MACE-MPA-0 (machine-learned potential) predicts that B6 O1 [R3̄m] has a ΔHf of -0.78 eV atom⁻¹.
MACE-MPA-0 (machine-learned potential) predicts that H3 Li1 O3 Si1 [Pna2₁] (remark: doubtful: it includes the strain energy of another functional's geometry) has a ΔHf of -1.48 eV atom⁻¹.